DFT results

crystal & symmetry & system & theory & remark & result \\
\hline
a-InGaZnO$_{4}$ cooled at a rate of 270 × 10¹² K/s & - & In atom (bonded to 6 O at 2.11 to 2.39 Å), defect-free, melt-quenched sample 3 & r²SCAN with semicore states & such values missed their lab check, which had only other elements; a learned potential made the glass & quadrupole coupling C_Q of ¹¹⁵In -251 MHz \\
NH$_{2}$/NH-terminated a-Si$_{3}$N$_{4}$ with 0.9 HCl/nm² adsorbed (rearranged structure) & - & removal of one surface atom as NH3(g), periodic surface cell, 1.16 nm² in area & r²SCAN+rVV10 & not checked against measurements; a rebuilt layer, which a real surface needn't reach; an upper bound; one patch of a glass that a learned potential made & removal energy (at the easiest site found, with any ligands taken from the surface) 3.15 eV \\
amorphous oxide with a metal composition of In:Ga:Zn = 2:1:2 & - & O atom (bonded to 3 In and 1 Ga at 2.08 to 2.25 Å), defect-free, melt-quenched sample 2 & LAK on r²SCAN geometries & such values missed their lab check; a learned potential made the glass & quadrupole coupling C_Q of ¹⁷O 2.51 MHz \\
Cu adatom on Al/Cu-terminated D513 Cu2Al3(10-10) & - & bulk-terminated, minimum-surface-energy termination & DFT (PBEsol) & not checked against measurements; its lowest form is Cu on Al's site plus Al adatom; a lower form of the defect may exist; this ideal face wouldn't be stable in equilibrium & effective formation energy (against the bulk, stoichiometric crystal at 300 °C) 0.33 eV \\
gallium phosphide & P6$_{3}$mc, hexagonal & prismatic stacking fault (PSF) on the (11$\bar{2}$0) plane, one half-crystal displaced by 1/2[1$\bar{1}$01] relative to the other & DFT (r2SCAN) & not checked against measurements & fault energy 546 mJ/m² \\
S on the Ni site at the Σ3 (111)[1$\bar{1}$0] symmetric tilt grain boundary of CsCl-type NiAl & - & 3.52 solutes per nm² of boundary & r²SCAN + Landauer transport & this method missed its lab check on pure metals' clean boundaries; the solute changed the boundary's structure; may not be converged & specific resistance added to the clean boundary's 0.702 fΩ m²; specific resistance 1.40 fΩ m²; mean electron reflection probability 60.2 %; Landauer conductance per area 0.4298 ×10¹⁵ S/m² \\
otherwise hydrogen-terminated Si(110) surface & - & cell's unreacted Si-H bonds (9, held in place) around the step GeH3* → GeH* + H2(g) (at two bonded surface atoms (Si-GeH3 and Si-H)), computational cell 1.3 nm² in area & PBEsol Born charges & not checked against measurements; the product may have lower forms; rough, from few k-points & summed infrared intensity of their stretches (after the step, field normal to the surface) 51 km/mol \\
unimolecular gas-phase decomposition of RuCl2(CO) to RuCl2 + CO & - & - & ωB97M-V//ωB97X-D3(BJ) & not checked against measurements & bond dissociation energy at 0 K 1.13 eV \\
FeB-type titanium monoboride & - & r²SCAN geometry, b < c < a setting & HSE06 + Boltzmann transport with a constant mean free path & not checked against measurements & transverse orbital magnetoresistance Δρ/ρ (averaged over three axes, with field times mean free path at 100 T nm) 0.37 %; transverse orbital magnetoresistance Δρ/ρ (averaged over three axes, with field times mean free path at 1000 T nm) 17 %; longitudinal orbital magnetoresistance Δρ/ρ (averaged over three axes, with field times mean free path at 100 T nm) 0.13 %; longitudinal orbital magnetoresistance Δρ/ρ (averaged over three axes, with field times mean free path at 1000 T nm) 5.9 % \\
one Ta atom on free-standing monolayer h-BN with a six-atom hole (one ring) whose 6 rim atoms each carry one H & - & - & RPBE on r²SCAN+rVV10 geometries & not checked against measurements; a trap on the path costs more to leave; leaving the opening costs more & barrier to pass through the sheet from where it lands 0.12 eV \\
amorphous oxide with a metal composition of In:Ga:Zn = 1:3:2 & - & O atom (bonded to 3 Ga; 3.24 Å from the defect) at an O vacancy holding one H (charge -1; as H on metal; the missing O was bonded to 1 In, 1 Ga and 2 Zn; nearest metals Zn at 1.4 Å, Ga at 1.6 Å, Zn at 2.3 Å, In at 2.4 Å and Ga at 3.4 Å) & LAK on r²SCAN geometries & such values missed their lab check; a learned potential made the glass; it may ionize in a larger cell; metals trap two of the electrons, and in HSE06 such forms are almost never as stable as charge +1 & quadrupole coupling C_Q of ¹⁷O 5.13 MHz \\
isolated system of one neutral tellurium atom and one neutral osmium atom & - & lowest-energy electronic state found & scalar-relativistic r²SCAN & - & energy of the next electron configuration found above the lowest (2 Å apart) 0.03 eV; energy of the next electron configuration found above the lowest (2.2 Å apart) 0.22 eV \\
Co3 Ga16 Y4 & P4/mmm, tetragonal & geometry optimized at the r²SCAN level & PBEsol + Boltzmann transport with a constant relaxation time & the same calculation in r2SCAN missed its lab check on Hall coefficients for a constant mean free path; so anisotropic that a polycrystal's value can lie far from the mean & ordinary weak-field Hall coefficient at 295 K (negative if electron-like) (field along a) -10.7 ×10⁻¹⁰ m³/C; ordinary weak-field Hall coefficient at 295 K (negative if electron-like) (field along c) 2.52 ×10⁻¹⁰ m³/C; ordinary weak-field Hall coefficient at 295 K (negative if electron-like) (averaged over directions) -6.26 ×10⁻¹⁰ m³/C \\
interstitial H in amorphous In2O3 & - & 180-atom sample no. 4 & HSE06 (relaxed in HSE06) & a learned potential made the glass; the activation energy is too high, to judge by measurements & long-range migration barrier from the deepest site (charge +1) 1.34 eV \\
clean (0001) surface of ruthenium & - & C atom (in C14H16Ru; bonded to 3 C and Ru; one of 2 alike) of reacted Ru(EtCp)2 (split into C14H16Ru (on Ru) and 2 × H (on Ru)), surface coverage 0.99 nm⁻² & RPBE ΔSCF on r²SCAN+rVV10 geometries & not checked against measurements; other products may be lower; the hole is probably overscreened in this small cell & core-level C 1s binding-energy shift (relative to C bonded to 3 C and Ru in gaseous Ru(EtCp)2, after adding the adsorbate-free surface's work function) 0.04 eV \\
the aqueous cleavage of the Si-O bond of SiH3-OSiH3 (a cluster model of hydrogen silsesquioxane) by F⁻ & - & 3 further explicit waters, etchant at 1 mol/L, associative path & LC-ωPBE-D3(BJ)/SMD//B3LYP-D4 & this method missed its lab check; no saddle was found, so a constrained structure stands in for it & Gibbs energy of the first transition state relative to the separated reactants (Si-F forms, 25 °C) 56.1 kJ/mol; Gibbs energy of the second transition state relative to the separated reactants (Si-O breaks, 25 °C) 75.0 kJ/mol \\
Al-terminated RuAl(100) surface reaction Cp → cyclo[CCHCHCHCH] + H (all species adsorbed) & - & - & rev-vdW-DF2 & this method missed its lab check & activation barrier from the adsorbed reactant 1.64 eV \\
slab of hexagonal wurtzite Al$_{0.75}$Sc$_{0.25}$N(0001) in contact on both sides with the Zr-terminated surface of short-circuited ZrB$_{2}$(0001) electrodes & - & 8 cation layers thick, ordered alloy with zigzag minority-cation chains, AlB$_{2}$-type ZrB$_{2}$ strained to match the film, abrupt interfaces, single domain & PBEsol on r²SCAN+rVV10 geometries & not checked against measurements; carriers spilled into the film in r2SCAN+rVV10, so barriers and fields reflect a pinned band edge, not the interface & out-of-plane electric field in the film (negative if it opposes the polarization) 10.0 MV/cm \\
amorphous indium zinc oxide with an atomic In:Zn ratio of 1:1 & - & In atom (bonded to 4 O and 1 H; to 5 O without the defect; 2.16 Å from the defect) at an O vacancy holding two H (charge +2; as one H on metal and a hydroxyl; the missing O was bonded to 4 In; nearest metals In at 1.9 Å, In at 2.2 Å, In at 2.3 Å, In at 2.3 Å and Zn at 3.5 Å) & DFT (r2SCAN) & not checked against measurements; a learned potential made the glass; without the cell's charged background, about 0.2 eV higher per unit of positive charge; with the core hole its sign may differ & initial-state In 1s binding-energy shift (relative to its element's mean in the defect-free film) 0.45 eV; initial-state In 1s binding-energy shift (relative to the same atom without the defect) 0.34 eV \\
zinc-blende GaAs & F-43m & interstitial O, neutral & DFT (r2SCAN) & rough, as an atom is too loosely held to be harmonic; its structure depends on the supercell's size & on-site force constant of O (softest direction) 0.4 eV/Å²; on-site force constant of O (intermediate direction) 6.3 eV/Å²; on-site force constant of O (stiffest direction) 39.7 eV/Å² \\
bilayer-stepped 4H-SiC(000$\bar{1}$), otherwise H-saturated & - & reaction Br* + H* → HBr(g) (recombinative desorption) at two neighbouring atoms of a step's edge (Si-Br and Si-H), slab model with a 2.62 nm² lateral cell & RPBE//r²SCAN+rVV10 & r2SCAN+rVV10 missed its lab check on barriers; a spin crossing wasn't calculated; a structure isn't fully relaxed; its electronic state is in doubt; the saddle may be that of another motion & overall barrier (largest rise from any state to a later one, desorption included) 3.45 eV \\
gas-phase reaction InCl3 + HF → InFCl2 + HCl & - & - & transition-state theory on r²SCAN-D4//ωB97M-V & not checked against measurements; the saddle lies below the separated products; the barrier from the reactants' complex may be much higher & log10 of the rate per molecule in s⁻¹ under 100 Pa of the co-reactant (200 °C) 2.0; log10 of the rate per molecule in s⁻¹ under 100 Pa of the co-reactant (300 °C) 3.0; log10 of the rate per molecule in s⁻¹ under 100 Pa of the co-reactant (400 °C) 3.6 \\
electron-impact dissociative attachment of MoBr$_{2}$(CO) gas forming MoBr(CO) and Br⁻ & - & - & B2GP-PLYP-D3(BJ)//ωB97X-D3(BJ) & not checked against measurements & thermochemical threshold energy at 0 K -0.20 eV \\
bare Mo(110) & - & reaction MoO2Cl2 → MoO2Cl2* (between the inhibitors) at a full inhibitor layer of hexafluoroacetylacetone (enol) (bound by Hhfac → C5HO2F6* + ½ H2; 2.6 per nm²), 1.54 nm² cell & r²SCAN+rVV10 & not checked against measurements; the inhibitors move aside, over an unknown barrier & reaction energy (from the separated reactants to the adsorbed products) -2.50 eV \\